formula	space group	system	functional	remark	result
SbSiSe$_{4}$	R$\bar{3}$m	-	r2SCAN+rVV10	-	density ρ 5.35 g/cm³; energy above the convex hull of competing phases 139 meV per atom; cohesive energy (E$_{coh}$) 3.30 eV atom⁻¹; DOS(E$_{F}$) 0.31 per eV per atom
Fe6CoRhPt	P-3m1	(10-10) surface	r2SCAN	-	electron work function 4.31 eV
NaCu$_{2}$VO$_{4}$	I$\bar{4}$2m	(101) slab	r2SCAN+U+rVV10	-	ionization potential (IP) 4.52 eV
Ca$_{2}$TiTcO$_{6}$	P2$_{1}$/c	-	r2SCAN	-	density ρ 4.69 g/cm³; energy above the convex hull of competing phases 2 meV per atom; cohesive energy (E$_{coh}$) 6.15 eV atom⁻¹
Cu$_{3}$Be$_{2}$O$_{5}$	C2	-	r2SCAN+U	-	maximum on-site magnetic moment 0.66 μ_B; magnetization 0.00 T; magnetic energy difference ΔE = E$_{other}$ − E$_{FM}$ (lowest-energy other order) -2 meV per magnetic atom
TiNb2S4	Pnnm	-	PBEsol	-	maximum on-site magnetic moment 0.40 μ_B; magnetization 0.00 T; absolute value of the spin polarization at E$_{F}$ 0.00 %; magnetic energy difference ΔE = E$_{other}$ − E$_{FM}$ (lowest-energy other order) -5 meV per magnetic atom
Ba$_{3}$Sr$_{5}$Si$_{16}$	Pm	-	HSE06	-	calculated energy gap 1.18 eV
spinel ZnAl$_{2}$Se$_{4}$	-	(111) slab	r2SCAN	-	surface energy per unit area 0.39 J/m²
ScCr$_{2}$As$_{2}$	P$\bar{3}$m1	-	r2SCAN+rVV10	the magnetic order is undecided	maximum on-site magnetic moment 2.94 μ_B; magnetization 0.00 T; absolute value of the spin polarization at E$_{F}$ 22 %
Ni2CrS4	Imma	-	r2SCAN	-	V/N 15.9 A^3/atom
Zn$_{5}$Te$_{3}$Se$_{2}$	P222$_{1}$	-	r2SCAN+rVV10	-	calculated minimum direct band gap 1.56 eV
TaNb2Se5	Cm	-	r2SCAN+rVV10	-	density ρ 7.74 g/cm³; energy above the convex hull of competing phases 11 meV per atom; cohesive energy (E$_{coh}$) 5.42 eV atom⁻¹; DOS(E$_{F}$) 0.03 per eV per atom
Hf$_{2}$S$_{5}$	P2$_{1}$/m	-	r2SCAN+rVV10	-	density ρ 5.75 g/cm³; energy above the convex hull of competing phases 2 meV per atom; cohesive energy (E$_{coh}$) 5.68 eV atom⁻¹
NaFeO3	R-3c	-	HSE06	-	calculated energy gap 0.00 eV
Mn$_{4}$Rh$_{2}$PdPt	I4/mmm	-	r2SCAN	-	V/N 14.2 A^3/atom
Pr3Lu3CrSbTe	P-6	(10-10) surface	r2SCAN	-	surface energy per unit area 0.88 J/m²
Li$_{2}$BiIO$_{5}$	P$\bar{1}$	-	r2SCAN	-	V/N 13.5 A^3/atom
Cs$_{2}$AgI	Fm$\bar{3}$m	(331) slab	r2SCAN	-	surface energy per unit area 0.16 J/m²
MoAgSi$_{2}$	P2$_{1}$/m	-	r2SCAN	-	total magnetic moment per atom 0.00 Bohr magnetons per atom
AuSn$_{2}$SiAs$_{3}$	P1	-	r2SCAN+rVV10	-	V/N 23.0 A^3/atom
Fe$_{4}$CoPd$_{3}$	Im$\bar{3}$m	-	r2SCAN	-	E$_{f}$ 0.00 eV atom⁻¹
Ag$_{5}$S$_{3}$	P$\bar{4}$3m	-	r2SCAN+rVV10	-	V/N 19.2 A^3/atom
Sr$_{2}$NiN$_{2}$	I4/mmm	-	r2SCAN	-	E$_{f}$ -0.73 eV atom⁻¹
monoclinic KTi2F7	P2/m, no. 10	-	r2SCAN+U	-	density ρ 3.34 g/cm³; energy above the convex hull of competing phases 3 meV per atom
Mn2O(PO4)	C2/c	-	a test of r2SCAN+U's magnetic order (no splitting calculated)	-	mean AM spin splitting at the HSE06 level 0.000 eV
Sr$_{2}$Lu$_{2}$O$_{5}$	Pnma	-	r2SCAN	-	calculated minimum direct band gap 2.87 eV
Sr$_{2}$Mg$_{12}$Pb$_{7}$	P$\bar{3}$	-	ab initio molecular dynamics (r2SCAN, at a learned potential's melting point)	with its light atoms made heavier	mean atomic D$_{liq}$ at the calculated T$_{m}$ (ab initio MD) 2.4 10⁻⁵ cm²/s
Al$_{4}$Si$_{13}$	R3m	spin-restricted	r2SCAN	-	V/N 20.6 A^3/atom
Mn$_{3}$MoN$_{4}$	P3m1	-	r2SCAN	-	maximum on-site magnetic moment 3.70 μ_B; magnetization 0.00 T; absolute value of the spin polarization at E$_{F}$ 0.00 %; magnetic energy difference ΔE = E$_{other}$ − E$_{FM}$ (lowest-energy other order) -170 meV per magnetic atom
HgGe2Bi2	Pm	-	r2SCAN+rVV10	-	density ρ 8.79 g/cm³; energy above the convex hull of competing phases 37 meV per atom; cohesive energy (E$_{coh}$) 2.75 eV atom⁻¹; DOS(E$_{F}$) 0.12 per eV per atom
SrPtH$_{3}$	Pm$\bar{3}$m	(100) slab	r2SCAN	perhaps lowered by a distortion	surface energy per unit area 0.59 J/m²
Sc$_{2}$SnGe	P2$_{1}$/m	-	r2SCAN	-	density ρ 5.43 g/cm³; energy above the convex hull of competing phases 40 meV per atom; cohesive energy (E$_{coh}$) 4.55 eV atom⁻¹; DOS(E$_{F}$) 0.50 per eV per atom